When the (210) surface of VNiGe (space group Pnma) is calculated with DFT (r2SCAN), the work function φ is 4.75 eV.